Calculated properties

We ran r²SCAN+rVV10 on the CuZn (110)/TaN-terminated Ta2N (11−21) (ε-Fe2N type) interface and found that its work of separation is 3.07 J/m², its work of adhesion (at most twice the metal's surface energy) is 3.07 J/m², its contact angle is 25.5 degrees and its spacing is 2.14 Å.
We ran r²SCAN+rVV10 on Pm-3m LaSn3(110) on C2/m Nb2Se(001) and found that its work of separation is 1.13 J/m², its shortest distance across is 3.00 Å and its contact potential is -0.310 eV.
When the BaCu4S3 (010) [Cmcm]/CuGaS2 (110) [I-42d] interface is calculated with r²SCAN+rVV10, the work of separation is 0.615 J/m², the shortest distance across is 2.43 Å and the interface dipole is -2.35 eV.
When the TiPtSn (110) [F-43m]/Cu2GeS3 (010) [Cc] interface is calculated with r²SCAN+rVV10, the work of separation is 1.77 J/m², the shortest distance across is 2.38 Å and the interface dipole is -0.460 eV.
When P21/m In6S7(100) on R3m BaTiO3(11-20) is calculated with r²SCAN+rVV10, the work of separation is 1.10 J/m², the shortest distance across is 2.10 Å and the interface dipole is 1.31 eV.
When the CuGaS2 (101) [I-42d]/SnSe (100) [Pnma] interface is calculated with r²SCAN+rVV10, the work of separation is 0.385 J/m², the shortest distance across is 2.40 Å and the interface dipole is 0.619 eV.
We ran r²SCAN+rVV10 on the ZnS (110) [F-43m]/Mg2Si (110) [Fm-3m] interface and found that its work of separation is 0.774 J/m², its shortest distance across is 2.29 Å and its interface dipole is 0.455 eV.
When the V3Ge (110) [Pm-3n]/AlInP2 (100) [P-4m2] [zincblende (110)] interface is calculated with r²SCAN+rVV10 (remark: this method failed a lab check: work of separation), the work of separation is 3.76 J/m².
We ran r²SCAN+rVV10 on the TiPtGe (100) [F-43m]/Ba2MgWO6 (100) [Fm-3m] interface, fit 2 and found that its work of separation is 1.35 J/m², its shortest distance across is 2.06 Å and its interface dipole is 2.38 eV.
When the BN (0001) [P6_3/mmc]/AlSb (110) [F-43m] interface is calculated with r²SCAN+rVV10, the work of separation is 0.222 J/m², the shortest distance across is 3.59 Å and the interface dipole is -0.227 eV.
We ran r²SCAN+rVV10 on Pm-3m BaZrO3(100) on F-43m GaAs(100), fit 2 and found that its work of separation is 1.23 J/m², its shortest distance across is 1.89 Å and its interface dipole is -0.953 eV.
We ran r²SCAN+rVV10 on the AgAlS2 (101) [I-42d]/WSe2 (0001) [P6_3/mmc] interface and found that its work of separation is 0.300 J/m², its shortest distance across is 2.90 Å and its interface dipole is 0.428 eV.
We ran r²SCAN+rVV10 on the Ag (111) [Fm-3m]/Na2O (111) [Fm-3m] interface (remark: this method failed a lab check: work of separation) and found that its work of separation is 0.526 J/m².
We ran r²SCAN+rVV10 on F-43m GaSb(100) on Pnma MoO3(100) and found that its work of separation is 0.491 J/m², its shortest distance across is 1.94 Å and its interface dipole is -2.18 eV.
When the Sn (100) [I4_1/amd]/NbGa3 (101) [I4/mmm] interface is calculated with r²SCAN+rVV10, the work of separation is 1.79 J/m², the shortest distance across is 2.60 Å and the contact potential is -0.452 eV.
We ran r²SCAN+rVV10 on Fm-3m ZrN(100) on Fm-3m InTe(111), fit 3 and found that its work of separation is 1.41 J/m², its shortest distance across is 2.96 Å and its contact potential is -2.94 eV.
We ran r²SCAN+rVV10 on the HfO2 (10-1) [P2_1/c]/HfZrO4 (101) [P-1] [baddeleyite (-101)] interface and found that its work of separation is 3.73 J/m², its shortest distance across is 2.04 Å and its interface dipole is -0.00395 eV.
We ran r²SCAN+rVV10 on the Pt (111) [Fm-3m]/TaO2 (101) [P4_2/mnm] interface, fit 2 and found that its work of separation is 3.73 J/m², its shortest distance across is 2.57 Å and its contact potential is 2.38 eV.
We ran r²SCAN+rVV10 on Pt(111) on GeO2(0001) (quartz structure) (remark: this method failed a lab check: a work of adhesion's change between two substrates) and found that its work of separation is 0.470 J/m², its work of adhesion (at most twice the metal's surface energy) is 0.468 J/m² and its contact angle is 141 degrees.
When the Ta2N (10-10) [P-31m]/TaB (010) [Cmcm] interface is calculated with r²SCAN+rVV10, the work of separation is 4.91 J/m², the shortest distance across is 2.19 Å and the contact potential is -0.170 eV.
We ran r²SCAN+rVV10 on the Al (111) [Fm-3m]/Nb3Si2 (111) [P4/mbm] interface, fit 3 and found that its work of separation is 3.39 J/m², its shortest distance across is 2.51 Å and its contact potential is 0.144 eV.
When Pnma Cr3C(010) on Fm-3m TiC(100) is calculated with r²SCAN+rVV10, the work of separation is 4.42 J/m², the shortest distance across is 1.90 Å and the contact potential is 0.0668 eV.
We ran r²SCAN+rVV10 on the GeO2 (100) [P4_2/mnm]/BaTiO3 (100) [P4mm] interface and found that its work of separation is 1.07 J/m², its shortest distance across is 1.81 Å and its interface dipole is 1.27 eV.
We ran r²SCAN+rVV10 on I4/mmm K2HgO2(110) on Pm-3m K3AuO(110) and found that its work of separation is 0.341 J/m², its shortest distance across is 2.59 Å and its interface dipole is 0.987 eV.
We ran r²SCAN+rVV10 on Pnma ZrPtGe(100) on Pm-3m NbRh3(100) and found that its work of separation is 4.77 J/m², its shortest distance across is 2.51 Å and its contact potential is -0.980 eV.
We ran r²SCAN+rVV10 on the Si (110) [Fd-3m]/Sc2O3 (110) [Ia-3] interface and found that its work of separation is 1.19 J/m², its shortest distance across is 1.70 Å and its interface dipole is 2.73 eV.
We ran r²SCAN+rVV10 on the YH2 (111) [Fm-3m]/NiSi2 (111) [Fm-3m] interface and found that its work of separation is 2.70 J/m², its shortest distance across is 3.04 Å and its contact potential is -1.83 eV.
We ran r²SCAN+rVV10 on the TiO2 (110) [P4_2/mnm]/BP (110) [F-43m] interface and found that its work of separation is 0.786 J/m², its shortest distance across is 1.46 Å and its interface dipole is 0.0257 eV.
We ran r²SCAN+rVV10 on the Nb5Te4 (100) [I4/m]/NdGa2 (0001) [P6/mmm] interface and found that its work of separation is 1.51 J/m², its shortest distance across is 3.00 Å and its contact potential is 0.554 eV.
We ran r²SCAN+rVV10 on the Cu (001)/Cu2O (111) (cuprite type) interface (remark: this method failed a lab check: a work of adhesion's change between two substrates) and found that its work of separation is 2.27 J/m², its work of adhesion (at most twice the metal's surface energy) is 2.27 J/m² and its contact angle is 82.8 degrees.
When the Cu3Sn (100) [Pmmn]/Pd7Se2 (100) [P2_1/c] interface is calculated with r²SCAN+rVV10, the work of separation is 2.44 J/m², the shortest distance across is 2.55 Å and the contact potential is -0.403 eV.
We ran r²SCAN+rVV10 on the ThRh3 (110) [Pm-3m]/P (010) [Cmce] interface (remark: this method failed a lab check: work of separation) and found that its work of separation is 3.43 J/m².